Simulation summary

[LDA] monoclinic SnSr2SbP in #8 (remark: doubtful: it includes the strain energy of another functional's geometry): formation energy = -0.8 eV/atom
[r2SCAN+rVV10] AgIn3Sn2S8 in R3m, Br substituting for S (next to 1 Ag, 2 In and 1 Sn), 1 in 16 (remark: doubtful: the average over energy may be far from the value at the Fermi level itself, and can even change the other way): D(E) averaged from about 0.4 eV below to about 0.4 eV above EF = 0.068 states/eV per atom
[r²SCAN] monoclinic AlCuSeTe in #9, (010) surface, d_slab = 8.2 Å: electron affinity (EA) = 3.9 eV
[r²SCAN] tetragonal Cu2SrB2O6 in #140, copper-site silver, 1 out of 8 (remark: not the ground state): lattice parameter a = 9.085 Å, unit cell dimension c = 6.637 Å, average distance from the dopant site to its 4 nearest neighbors = 2.097 Å, ΔV_atom/V_atom = 1.339 %
[HSE] TaCo3Al2 in P4/mmm: D(E) averaged from about 0.4 eV below to about 0.4 eV above EF = 0.336 states/eV per atom
[GGA-PBEsol] hexagonal Hf4SbAsP2 in #187, (11-20) surface, d_slab = 5.6 Å: specific surface energy = 1.8 J/m²
[r2SCAN+rVV10] hexagonal In2Pt4LaCa in #187, platinum-site iron (next to 3 Ca, 3 In, 1 La and 4 Pt), 1 out of 16 (remark: doubtful): energy of substitution = 2.1 eV
[N12] LiAlSi in F-43m, Ge substituting for Si, 1 in 16: energy of substitution = 0.0 eV
[r²SCAN] hexagonal Al5Mo in #182, molybdenum-site manganese, 1 out of 6: D(E) averaged from about 0.4 eV below to about 0.4 eV above EF = 0.208 states/eV per atom
[r²SCAN] tetragonal AgAuPdCa in #119: D(E) averaged from about 0.2 eV below to about 0.2 eV above EF = 0.249 states/eV per atom, average Fermi velocity = 9.181 10⁵ m/s
[LDA] W2V2S5Te3 in P3m1, neutral Cu interstitial, 36-atom cell, from the pure elements (remark: doubtful: it includes the strain energy of another functional's geometry): energy of formation = -0.9 eV
[GGA-PBEsol] Au3Cu in P63/mmc, (10-10) surface, 9.7 Å film (remark: doubtful): workfunction = 5.2 eV
[GGA-PBEsol] tetragonal AgLa5Te8 in #82, neutral silver-on-tellurium antisite defect (site 1 of 2), calculated in a cell of 28 atoms: theoretical maximum gap around the Fermi energy = 0.668 eV, theoretical ε(lowest unoccupied) − ε(highest occupied) = 0.000 eV
[r²SCAN] monoclinic AlCdCuS3 in #8, (010) surface, d_slab = 5.7 Å: specific surface energy = 0.6 J/m²
[rev-vdW-DF2] monoclinic ordered GaTe0.5S0.5 in #10: cell volume per atom = 26 A^3/atom
[r²SCAN] rhombohedral Zn3Cd4S4Se3 in #160, neutral vacant cadmium site (site 1 of 4), 42 atoms per supercell, pure elements as reference: energy of formation = 4.1 eV
[GGA-PBEsol] SrAgCu in I-4m2, (100) surface, 4.3 Å film: theoretical Eg = 0.0 eV
[r²SCAN] orthorhombic IrFe5 in #65, (010) surface, d_slab = 8.6 Å: workfunction = 3.6 eV
[r2SCAN+SOC] monoclinic Bi2Mg in #12: D(E) averaged from about 0.4 eV below to about 0.4 eV above EF = 0.419 states/eV per atom
[r²SCAN] monoclinic ordered Ga2Se1.5Te1.5 in #8, neutral gallium-on-tellurium antisite defect (site 2 of 3), 30 atoms per supercell, pure elements as reference: energy of formation = 1.8 eV
[LDA] tetragonal La3Si2C2 in #139, (100) surface, d_slab = 9.5 Å: D(E) averaged from about 0.2 eV below to about 0.2 eV above EF = 0.758 states/eV per atom
[r2SCAN+SOC] trigonal Au4Y2Mg3 in #164: D(E) averaged from about 0.2 eV below to about 0.2 eV above EF = 0.507 states/eV per atom
[SCAN] monoclinic MgO8Cl2 in #14: theoretical maximum gap around the Fermi energy = 6.456 eV, theoretical ε(lowest unoccupied) − ε(highest occupied) = 6.456 eV
[r²SCAN] tetragonal TiFr4Se4 in #121, neutral vacant titanium site, calculated in a cell of 36 atoms: net spin magnetisation per cell = 4 μ_B